Simulation summary

Within r2SCAN+rVV10, an unsupported 4-cation-layer (111) slab cleaved from ferroelectric o-HfO2 (Pca21) (polarization along c, 1 OH⁻ adsorbed on the positive surface and 1 H⁺ on the negative surface per 45 Å² cell) (remark: not checked against measurements) is found to have a polar displacement in the film's middle as a share of the bulk's (along the bulk's direction) of 106 %, a polar displacement of the cations relative to the anions in the film's middle (in-plane magnitude) of 0.239 Å and a polar displacement of the cations relative to the anions in the film's middle (toward the positive face) of 0.188 Å.
an unsupported 8-cation-layer (110) slab cleaved from ferroelectric o-ZrO2 (Pca21) (polarization along c, fluorine substituted for oxygen 2:1 on both surfaces, 2 O replaced per surface per 37 Å² cell) was studied in r2SCAN+rVV10 (remark: not checked against measurements), where its polar displacement in the film's middle as a share of the bulk's (along the bulk's direction) equals 86 %, its polar displacement of the cations relative to the anions in the film's middle (in-plane magnitude) equals 0.247 Å and its polar displacement of the cations relative to the anions in the film's middle (out-of-plane magnitude) equals 0.000 Å.